Calculated properties

Within r2SCAN+rVV10, Ag_4 on OH-covered monoclinic HfO2(-111) (terminal OH: 2.3 nm⁻², bridging OH: 2.3 nm⁻²) (lowest flat-lying form) is found to have a minimum Ag–Ag distance within the cluster of 2.56 angstrom, a shortest distance to a surface O atom of 2.24 angstrom, a Bader net charge on the supported cluster (positive = electron-deficient) of 0.11 e, a μ_spin(cluster), Hirshfeld of 0.0 Bohr magnetons and an adhesion energy relative to the free cluster frozen in its supported geometry (positive = bound) of 3.06 eV.